Simulation summary

* trigonal Ba₆N₃ClF₂ (space group P-3m1, No. 164): G0W0@r2SCAN (with r2SCAN's spin-orbit coupling added) smallest direct bandgap in single-shot GW (G₀W₀) with spin–orbit effects 2.11 eV, theoretical offset of the smallest direct gap above the band gap in G0W0 with SOC 0.00 eV
* orthorhombic tin oxide SnO (space group Cmce, No. 64): G0W0@r2SCAN (with r2SCAN's spin-orbit coupling added) smallest direct bandgap in single-shot GW (G₀W₀) with spin–orbit effects 2.72 eV, theoretical offset of the smallest direct gap above the band gap in G0W0 with SOC 0.40 eV